compound & space group & system & method & result \\
\hline
NaBi2VO6 & P21 & - & r²SCAN & bulk modulus 65 GPa \\
YNi4Si2 & P42/mnm & no spin & r²SCAN & formation energy per atom -0.6 eV atom⁻¹ \\
CrCl2 & Pnnm & - & r2SCAN+rVV10 & energy difference ΔE = E(AFM) − E(FM) with both states in the same structure -15.5 meV per magnetic atom; change in ferromagnetic stabilization energy per 1% increase in volume 0.96 meV per magnetic atom; excess volume ΔV/V of the FM configuration over the antiparallel configuration 0.92 %; ratio of local moment magnitudes in the ferromagnetic state to those in the antiferromagnetic state 1.01; unsigned change in the stabilisation energy of parallel over antiparallel spins under +1% volumetric strain 0.96 meV per magnetic atom; abs(ΔV/V) required for degeneracy of the parallel and antiparallel spin configurations 12.4 % \\
Cs2Si2O3S2 & Cmc21 & - & r2SCAN+rVV10 & density 3.67 g/cm³; energy above the convex hull of competing phases -13 meV/atom; cohesive energy of the solid 5.13 eV atom⁻¹ \\